{"compound": "amorphous HfO2 with 6.7 OH per nm²", "system": "Ge atom (in Cl3Ge; bonded to 3 Cl, and to O of the surface) of reacted GeCl4 (split into Cl3Ge (on O) and Cl (on Hf)), coverage 0.84 per nm²", "method": "HSE06 ΔSCF on r2SCAN+rVV10 geometries", "remark": "not checked against measurements; one small patch, and a learned potential made the glass; a 3p hole stands in for the 3d one; other products may be lower", "EB(Ge 3d5/2) − EB(Ge 3d5/2 of Ge bonded to 4 Cl in gas-phase GeCl4) [eV]": -2.06}
{"compound": "amorphous SiO2 with 4.1 OH per nm²", "system": "Ge atom (in Cl2Ge; bonded to 2 Cl, and to 2 O of the surface) of the adsorbed product of the step O-H* + O-GeCl3* → (O)2GeCl2* + HCl (earlier: GeCl4 binds at O-H and loses Cl as HCl), coverage 0.69 per nm²", "method": "HSE06 ΔSCF on r2SCAN+rVV10 geometries", "remark": "not checked against measurements; one small patch, and a learned potential made the glass; the surface is metastable, as it has a lower form; a 3p hole stands in for the 3d one; the product may have lower forms", "EB(Ge 3d5/2) − EB(Ge 3d5/2 of Ge bonded to 4 Cl in gas-phase GeCl4) [eV]": -0.83}
{"compound": "bare Pd(111)", "system": "Ge atom (in GeH; bonded to H, and to 3 Pd of the surface) of reacted GeH4 (split into GeH (on Pd) and 3 × H (on Pd)), coverage 0.95 per nm²", "method": "RPBE ΔSCF on r2SCAN+rVV10 geometries", "remark": "not checked against measurements; a 3p hole stands in for the 3d one; other products may be lower", "work-function-corrected Ge 3d5/2 binding energy shift vs. Ge with 4 bonded H neighbours in GeH4 vapour (Φ of the adsorbate-free surface added) [eV]": -2.48}